Simulation summary

Compound; Case; Method; Q_Bader(B), q = -2 [e]
InSb; B at the Sb position (B_Sb); r²SCAN+rVV10; -0.74